Simulation summary

[r²SCAN+rVV10] Sr,Ta-codoped polar orthorhombic Hf0.5Zr0.5O2 (Pca2₁) with 3.12% Sr and 6.25% Ta on the cation sites, stress-free, one quasi-random Zr15Hf14Ta2SrO64 cell, single domain, axis 1 the long one and 3 along the polarization as counted from fluorite: clamped-ion piezoelectric constant e33 = 0.64 C/m², internal-strain part of the piezoelectric constant e33 = -2.15 C/m², clamped-ion elastic constant C33 = 434 GPa
[r²SCAN+rVV10] wurtzite ZnS with Ca on 8.33% of the cation sites, stress-free, one quasi-random Zn44Ca4S48 cell, single domain: clamped-ion piezoelectric constant e33 = -0.66 C/m², internal-strain part of the piezoelectric constant e33 = 1.27 C/m², clamped-ion elastic constant C33 = 171 GPa
[r²SCAN+rVV10] Ca-Ge co-doped wurtzite GaN with 12.5% Ca and 12.5% Ge on the cation sites, stress-free, one quasi-random Ga36Ca6Ge6N48 cell, single domain: clamped-ion piezoelectric constant e33 = -0.77 C/m², internal-strain part of the piezoelectric constant e33 = 1.65 C/m², clamped-ion elastic constant C33 = 409 GPa
[r²SCAN+rVV10] polar orthorhombic (Pca21) Hf0.5Zr0.5O2 with Sc on 9.38% of the cation sites and P on 9.38% of the cation sites, stress-free, one quasi-random Hf13Zr13Sc3P3O64 cell, single domain, axis 1 the long one and 3 along the polarization as counted from fluorite: clamped-ion piezoelectric constant e33 = 0.48 C/m², internal-strain part of the piezoelectric constant e33 = -0.81 C/m², clamped-ion elastic constant C33 = 427 GPa
[r²SCAN+rVV10] vacancy-compensated Gd-doped Pca2₁ Hf0.75Zr0.25O2, Gd on 12.5% of cation sites and vacancies on 3.12% of O sites, stress-free, one quasi-random Hf21Zr7Gd4O62 cell, single domain, axis 1 the long one and 3 along the polarization as counted from fluorite: clamped-ion piezoelectric constant e33 = 0.50 C/m², internal-strain part of the piezoelectric constant e33 = -1.34 C/m², clamped-ion elastic constant C33 = 424 GPa